Compound	Symmetry	Method	Remark	Result
Ca2U2O7	P-1	r2SCAN+U	-	convex hull distance ΔE<sub>hull</sub> 0.0 meV atom⁻¹; mass per unit volume 6.90 g/cm3
H5IO6	P21/c	r2SCAN+rVV10 shifted to the HSE06 gap	-	589 nm refractive index for polarization 18° off the c-axis 1.67; b-axis refractive index at 589 nm 1.73; 589 nm refractive index along an indicatrix axis inclined at 48° to a 1.77
CdRb<sub>3</sub>Cs<sub>3</sub>Br<sub>8</sub>	R-3m, No. 166	r2SCAN+rVV10 shifted to the HSE06 gap	-	real part of the refractive index at 589 nm with the electric field perpendicular to c 1.65; RI at 589 nm (along c) 1.66
CePbKBr<sub>6</sub>	P-31c, No. 163	r2SCAN+U	-	net magnetization 0.11 μB per atom
TiMoN	P4/nmm	r2SCAN	-	ħω_p (intraband, unscreened) 4.91 eV; minimum unscreened ħω_p over polarizations 4.80 eV; lowest plasmon energy 12.58 eV; solar energy absorption of an opaque layer 41 %; visible light transmittance of a 10 nm film 17 %; bandwidth of hyperbolic dispersion 0.00 eV
SrCa2ZnF8	P2/m	r2SCAN	-	convex hull distance ΔE<sub>hull</sub> 68 meV atom⁻¹; cohesive energy 4.97 eV per atom; mass per unit volume 3.98 g/cm3
CoSrCl<sub>4</sub>	I4<sub>1</sub>/a, No. 88	r2SCAN+U+rVV10 shifted to the HSE06 gap	-	photon energy hν at the 1 per micron onset of direct absorption 4.78 eV; theoretical absorption onset energy minus bandgap 0.00 eV; photon energy hν at the 10 per micron onset of direct absorption 4.82 eV; direct-transition absorption coefficient α(589 nm) 0.00 per μm; ideal solar cell efficiency η (thickness L = 0.5 μm, direct absorption) 0.0 %
CuRuNiNb	Pmmm, No. 47	r2SCAN	-	elastic tensor component C<sub>44</sub> 132 GPa; elastic tensor component C<sub>55</sub> 132 GPa; elastic tensor component C<sub>66</sub> 136 GPa
Pu<sub>3</sub>CrCs<sub>2</sub>O<sub>12</sub>	C2/m, No. 12	r2SCAN+U	-	number of electrons in occupied 5f states per Pu atom 4.7; occupied Pu 5f band center relative to the valence band maximum -2.18 eV; number of electrons in occupied 2p states per O atom 4.5; occupied O 2p band center relative to the valence band maximum -2.85 eV
Tm2CdS4	Fd-3m	r2SCAN	4f levels left out	pressure coefficient of the band gap dE_g/dP -12.5 meV/GPa; theoretical slope of E<sub>g</sub> versus the natural logarithm of volume 0.89 eV; theoretical direct band gap deformation potential ∂E<sub>g</sub>,dir/∂ln V 0.89 eV; bulk modulus under hydrostatic loading 71.7 GPa
Ga<sub>2</sub>ZnIrSr	P4/mmm, No. 123	r2SCAN	-	CIELAB lightness L* 70; CIELAB red-green coordinate a* -1; CIELAB yellow-blue coordinate b* -4; C* 4
Sr<sub>6</sub>Si<sub>2</sub>NH	P2<sub>1</sub>/c, No. 14	r2SCAN+rVV10	-	DOS effective mass m<sub>d</sub>* of the conduction band 0.43 m_e; effective conduction band density of states (300 K) 7.2e+18 per cm³; splitting between the lowest and second-lowest conduction bands 0.06 eV; hole effective mass m<sub>p</sub>* 0.80 m_e; DOS effective mass m*<sub>DOS</sub> (holes) 1.6 m_e; valence-band effective DOS at 300 K 5.2e+19 per cm³
RuW<sub>2</sub>B<sub>2</sub>	Immm, No. 71	r2SCAN	-	absorption cross section per unit volume of a small sphere in water from 400 to 700 nm 11 μm²/μm³; absorption cross section per unit volume of a small sphere in water from 700 to 1350 nm 3.6 μm²/μm³
Ir<sub>12</sub>RuCo<sub>3</sub>	P4/mmm, No. 123	r2SCAN	-	3d-projected local density of states at the Fermi level per eV per cobalt atom 0.85; 4d-projected local density of states at the Fermi level per eV per ruthenium atom 0.81; 5d-projected local density of states at the Fermi level per eV per iridium atom 0.72
AlMnCrC	P-3m1, No. 164	r2SCAN	-	real part of the dielectric function at 633 nm 9.2; optical dielectric constant (imaginary part, 633 nm) 20
Ir<sub>9</sub>TaSc<sub>2</sub>	P4/mmm, No. 123	r2SCAN	-	worst-axis resistivity scaling figure of merit ρ<sub>0</sub> × λ 10.5 ×10⁻¹⁶ Ω m²
Sn<sub>2</sub>Ti<sub>6</sub>As	P-62m, No. 189	r2SCAN	-	modulus of rigidity 56.8 GPa; modulus of elasticity in tension 148 GPa; negative ratio of transverse to axial strain 0.30; mass per unit volume 6.18 g/cm3; bulk modulus under hydrostatic loading 125 GPa; Ranganathan–Ostoja-Starzewski anisotropy index 0.39
Pt<sub>3</sub>Rh<sub>3</sub>Fe<sub>2</sub>	Pmmm, No. 47	r2SCAN	-	plasma frequency 5.41 eV; root-mean-square Fermi velocity 5.20 ×10⁵ m/s; resistivity–mean free path product (ρλ) 9.49 ×10⁻¹⁶ Ω m²; minimum plasma frequency 5.36 eV; largest intraband plasma frequency 5.45 eV; electrical resistivity times electron mean free path (ρ·λ) for transport along the best axis 9.38 ×10⁻¹⁶ Ω m²
Pd<sub>4</sub>NiCo	Cmmm, No. 65	r2SCAN	-	cobalt site moment 2.26 μB; nickel site moment 1.06 μB
EuGe	Cmcm	r2SCAN+U	-	average spin moment m<sub>s</sub> per Eu site including the moments it induces 7.16 μB
thorium disilicide	I4<sub>1</sub>/amd, No. 141	r2SCAN	-	absorption cross section per unit volume of a small sphere in water from 400 to 700 nm 16 μm²/μm³; absorption cross section per unit volume of a small sphere in water from 700 to 1350 nm 3.6 μm²/μm³
CuIrNiBa	R3m, No. 160	r2SCAN	-	ΔE<sub>f</sub> -0.12 eV per atom
SnTi<sub>2</sub>Hf	P4/mmm, No. 123	r2SCAN	-	CIELAB lightness L* 76; CIELAB red-green coordinate a* 3; CIELAB yellow-blue coordinate b* 4; C* 5
Pt<sub>4</sub>TiMg<sub>3</sub>	Pmma, No. 51	r2SCAN	-	ΔE<sub>f</sub> -0.94 eV per atom